non-crystalline Si3N4 with 4.3 surface NH2 and 4.3 surface NH per square nanometer, reaction N-H* + HfCp(OMe)3 → N-Hf(C5H5)(OMe)2* + MeOH (HfCp(OMe)3 = (cyclopentadienyl)trimethoxohafnium) at a full inhibitor layer of acetylacetone (enol) (bound by Hacac + NH2* → C5H7O2* + NH3; 3.4 per nm²), in-plane cell area 1.16 nm², pressure of the gas 10 Pa | transition-state theory on optB88-vdW//r²SCAN+rVV10 (remark: not checked against measurements; from a constrained structure, not a true saddle; its edge-sharing tetrahedra may be unusually reactive; one patch of a glass that a learned potential made; the final products' energy is unknown; the slab has a lower form; with estimated vibrations) | lg(r_net / s⁻¹) per site, competing pathways excluded, T = 150 °C: -48.1 | lg(r_net / s⁻¹) per site, competing pathways excluded, T = 250 °C: -40.0 | lg(r_net / s⁻¹) per site, competing pathways excluded, T = 350 °C: -34.4
amorphous SiO2 with a methylated surface, used as a model of SiOCH, having 2.8 Si-CH3 and 1.4 OH per square nanometer, reaction O-H* + EtI → O-C2H5* + HI (EtI = iodoethane), in-plane cell area 1.45 nm², pressure of the gas 10 Pa | transition-state theory on r²SCAN+rVV10 (remark: this method missed its lab check on sticking probabilities; one patch of a glass that a learned potential made; the slab may have a lower form) | lg(r_net / s⁻¹) per site, competing pathways excluded, T = 150 °C: -18.1 | lg(r_net / s⁻¹) per site, competing pathways excluded, T = 250 °C: -14.5 | lg(r_net / s⁻¹) per site, competing pathways excluded, T = 350 °C: -12.1 | lg(r_net / s⁻¹) per site, competing pathways excluded, T = 450 °C: -10.3
clean Ru(0001) surface, reaction C3H8ClSi* + H2 → SiMe3Cl + H* at a full inhibitor layer of chlorotrimethylsilane (bound by SiMe3Cl → SiC3H8Cl* + ½ H2; 1.9 per nm²), in-plane cell area 1.57 nm², pressure of the gas 10 Pa | transition-state theory on optB88-vdW//r²SCAN+rVV10 (remark: r2SCAN+rVV10 missed its lab check on layers' densities and losses; a barrierless path may exist; a higher saddle may lie on the way; some of the layer's molecules broke further as it was packed; the loss may only thin the layer; the reference surface relaxed to a lower form; the surface rearranged as it relaxed) | lg(r_net / s⁻¹) per site, competing pathways excluded, T = 150 °C: -1.1 | lg(r_net / s⁻¹) per site, competing pathways excluded, T = 250 °C: -0.2 | lg(r_net / s⁻¹) per site, competing pathways excluded, T = 350 °C: 0.3 | lg(r_net / s⁻¹) per site, competing pathways excluded, T = 450 °C: 0.8